At the r2SCAN+U level, cubic CoIr2O4 (cobalt iridium oxide) (#227) shows a shear modulus μ of 50 GPa and an E of 139 GPa.
According to r2SCAN, trigonal CaZn2F6 (calcium zinc fluoride) (#162) has a shear modulus μ of 32 GPa and an E of 84 GPa.
According to r2SCAN, rhombohedral GaF3 has a shear modulus μ of 51 GPa and an E of 110 GPa.
According to r2SCAN, hexagonal TiCrAs (titanium chromium arsenide) (#189) has a shear modulus μ of 73 GPa and an E of 182 GPa.
According to r2SCAN, tetragonal TiVCrC (titanium vanadium chromium carbide) (#129) has a shear modulus μ of 112 GPa and an E of 277 GPa.
At the r2SCAN level, Hf4Mn2In5 (P2/m) shows a shear modulus μ of 55 GPa and an E of 138 GPa.
At the r2SCAN level, tetragonal intermetallic Mg2MnAl2 (#139) shows a shear modulus μ of 36 GPa and an E of 91 GPa.
According to r2SCAN, trigonal InVMo2Se6 (indium vanadium molybdenum selenide) (#156) has a shear modulus μ of 15 GPa and an E of 39 GPa.